Computed values

Nd4Pd3Ga (Pmm2, orthorhombic)
functional: DFT (r2SCAN)
modulus of elasticity in shear: 21 GPa
elastic modulus: 57 GPa

Na3TeF (Pm-3m)
functional: r²SCAN+rVV10
modulus of elasticity in shear: 25 GPa
elastic modulus: 60 GPa

BaIn3Sn2 (P-3m1, trigonal)
functional: r²SCAN+rVV10
modulus of elasticity in shear: 18 GPa
elastic modulus: 46 GPa

CsI2F (P4/mmm)
functional: r²SCAN+rVV10
modulus of elasticity in shear: 6 GPa
elastic modulus: 16 GPa

CaCuO2 (P4/mmm)
functional: DFT (r2SCAN)
modulus of elasticity in shear: 75 GPa
elastic modulus: 190 GPa

Zr6ZnBi2 (P-62m, hexagonal)
functional: r²SCAN+rVV10
modulus of elasticity in shear: 60 GPa
elastic modulus: 154 GPa

Cu2FeGeSe4 (Pmn2_1, orthorhombic)
functional: DFT (r2SCAN)
modulus of elasticity in shear: 27 GPa
elastic modulus: 71 GPa

Ni5Si3 (P63/mcm)
functional: DFT (r2SCAN)
modulus of elasticity in shear: 66 GPa
elastic modulus: 176 GPa
lab value: Ni5Si3 (phase not stated): Young's modulus = 176.58 GPa

SrGa2(SeO3)4 (P-1, triclinic)
functional: DFT (r2SCAN)
modulus of elasticity in shear: 34 GPa
elastic modulus: 86 GPa

Co2MnAl (Fm-3m)
functional: DFT (r2SCAN)
modulus of elasticity in shear: 118 GPa
elastic modulus: 295 GPa

AgZnGaTe3 (I-42d)
functional: r²SCAN+rVV10
modulus of elasticity in shear: 20 GPa
elastic modulus: 53 GPa

Er3Pd2CuIn3 (P-62m, hexagonal)
functional: r²SCAN+rVV10
modulus of elasticity in shear: 46 GPa
elastic modulus: 119 GPa

LiSr3Cd (Cmcm, orthorhombic)
functional: r²SCAN+rVV10
modulus of elasticity in shear: 10 GPa
elastic modulus: 26 GPa

Ba2BiSb2 (Immm, orthorhombic)
functional: r²SCAN+rVV10
modulus of elasticity in shear: 19 GPa
elastic modulus: 50 GPa

breithauptite (nickel antimonide) (P6_3/mmc, hexagonal)
functional: DFT (r2SCAN)
modulus of elasticity in shear: 59 GPa
elastic modulus: 153 GPa

TaMo2Be2 (P4/mbm, tetragonal)
functional: DFT (r2SCAN)
modulus of elasticity in shear: 158 GPa
elastic modulus: 384 GPa

BiCu3O6 (Cmmm, orthorhombic)
functional: DFT (r2SCAN)
modulus of elasticity in shear: 61 GPa
elastic modulus: 163 GPa

LuMn6Ge6 (P6/mmm, hexagonal)
functional: DFT (r2SCAN)
modulus of elasticity in shear: 100 GPa
elastic modulus: 241 GPa

TlIBr (Pnna, orthorhombic)
functional: r²SCAN+rVV10
modulus of elasticity in shear: 4 GPa
elastic modulus: 12 GPa

Sc4IrTe (Pnma, orthorhombic)
functional: r²SCAN+rVV10
modulus of elasticity in shear: 41 GPa
elastic modulus: 105 GPa

SrRh2B2 (I4/mmm)
functional: DFT (r2SCAN)
modulus of elasticity in shear: 65 GPa
elastic modulus: 161 GPa

Mg2PtGa (P6_3/mmc, hexagonal)
functional: DFT (r2SCAN)
modulus of elasticity in shear: 53 GPa
elastic modulus: 135 GPa

CuFeGa4O8 (I-4m2, tetragonal)
functional: r²SCAN+U
modulus of elasticity in shear: 71 GPa
elastic modulus: 191 GPa

Sc3ZnTl2 (P4/mmm, tetragonal)
functional: DFT (r2SCAN)
modulus of elasticity in shear: 37 GPa
elastic modulus: 96 GPa

Al2Se (P-3m1, trigonal)
functional: r²SCAN+rVV10
modulus of elasticity in shear: 37 GPa
elastic modulus: 94 GPa

Zn4In2O7 (P63/mmc)
functional: DFT (r2SCAN)
modulus of elasticity in shear: 48 GPa
elastic modulus: 130 GPa

Cu2GeTe2Se (Imm2, orthorhombic)
functional: DFT (r2SCAN)
modulus of elasticity in shear: 25 GPa
elastic modulus: 67 GPa

HfTiAl (P6_3/mmc, hexagonal)
functional: DFT (r2SCAN)
modulus of elasticity in shear: 77 GPa
elastic modulus: 191 GPa

Nb2Te2Se (P2_1/m, monoclinic)
functional: DFT (r2SCAN)
modulus of elasticity in shear: 36 GPa
elastic modulus: 90 GPa

rhombohedral perovskite lanthanum aluminate
functional: r²SCAN+rVV10
modulus of elasticity in shear: 113 GPa
elastic modulus: 287 GPa

ordered Zr0.5Ti0.5Pt3 (P6_3/mmc, hexagonal)
functional: DFT (r2SCAN)
modulus of elasticity in shear: 112 GPa
elastic modulus: 293 GPa

Pu3Al (Pm-3m, cubic)
functional: DFT (r2SCAN)
modulus of elasticity in shear: 40 GPa
elastic modulus: 97 GPa